Computed values

- N_O in low-density a-InGaZnO4 (5.53 g/cm³), O site originally coordinated by Ga (1.86 Å), Zn (1.96 Å) and In (2.11 Å), EF at the CBM, referenced to ½N2 and ½O2: r²SCAN (remark: a learned potential made the glass; not checked against measurements, and a related check on crystals missed; one site in one model) formation energy (charge +1) 5.22 eV, formation energy (charge -1) 3.81 eV